Simulation summary

ZrNiSi [Pnma, orthorhombic] / r2SCAN / colour CIELAB (L*) 75 / colour CIELAB (a*) 3 / colour CIELAB (b*) 0.00 / colour CIELAB (C*) 3
MoZn [P2₁/m, monoclinic] / r2SCAN / colour CIELAB (L*) 80 / colour CIELAB (a*) 1 / colour CIELAB (b*) 1 / colour CIELAB (C*) 1
Ca₃Pa₂ZrN₆ [C2/m, monoclinic] / r2SCAN / colour CIELAB (L*) 52 / colour CIELAB (a*) -6 / colour CIELAB (b*) -7 / colour CIELAB (C*) 10
Li₂Pt₂Zn₃Al [P4̄m2, tetragonal] / r2SCAN / colour CIELAB (L*) 93 / colour CIELAB (a*) -5 / colour CIELAB (b*) 21 / colour CIELAB (C*) 22
Y₈Te₄Se₃S [R3̄m, rhombohedral] / r²SCAN+rVV10 / colour CIELAB (L*) 70 / colour CIELAB (a*) 3 / colour CIELAB (b*) 24 / colour CIELAB (C*) 25
Ni₃IrB₂ [C2/m, monoclinic] / r2SCAN / colour CIELAB (L*) 77 / colour CIELAB (a*) 2 / colour CIELAB (b*) 4 / colour CIELAB (C*) 4
Sr₃Pd₇Ga₂ [R3̄m, rhombohedral] / r2SCAN / colour CIELAB (L*) 80 / colour CIELAB (a*) -2 / colour CIELAB (b*) 6 / colour CIELAB (C*) 6
La₂NiIn₁₀ [I4/mmm, tetragonal] / r2SCAN / colour CIELAB (L*) 82 / colour CIELAB (a*) 3 / colour CIELAB (b*) -3 / colour CIELAB (C*) 5
Zr₃InS [Cmcm, orthorhombic] / r2SCAN / colour CIELAB (L*) 76 / colour CIELAB (a*) 1 / colour CIELAB (b*) 2 / colour CIELAB (C*) 2
Sc₂MoFe₃ [P6₃/mmc, hexagonal] / r2SCAN / colour CIELAB (L*) 78 / colour CIELAB (a*) 0.00 / colour CIELAB (b*) 2 / colour CIELAB (C*) 2
Ba₃CaAl₈ [R3m, rhombohedral] / r2SCAN / colour CIELAB (L*) 81 / colour CIELAB (a*) 1 / colour CIELAB (b*) 1 / colour CIELAB (C*) 2
Y₃Pt₅ [Cmmm, orthorhombic] / r2SCAN / colour CIELAB (L*) 79 / colour CIELAB (a*) 1 / colour CIELAB (b*) 7 / colour CIELAB (C*) 7